First-principles data

Calculations on a neutral Al atom on Si's site in hydrogen-terminated Si(111) surface (1.15 nm² cell) with r2SCAN+rVV10 yield an average Al–host bond length in the topmost atomic layer of 2.46 Å, a mean Al–host bond distance with Al in the 2nd atomic layer of 2.44 Å, an average Al–host bond length for Al in the third atomic layer of 2.44 Å, a mean length of the Al atom's bonds to the host (in the fourth atomic layer) of 2.42 Å, a mean length of the Al atom's bonds to the host (in the eighth atomic layer) of 2.42 Å and a mean length of the Al atom's bonds to the host (in the top atomic layer, without that site's H) of 2.37 Å.